Computed values

crystal  space group  functional  remark  ΔE<sub>mix</sub> vs. C2/m La<sub>6</sub>SbBi<sub>5</sub> and C2/m La<sub>6</sub>SbAs<sub>5</sub> [meV atom⁻¹]
La<sub>6</sub>SbBiAs<sub>4</sub>  C2, no. 5  vdW-DF2  doubtful: it includes the strain energy of another functional's geometry  18.30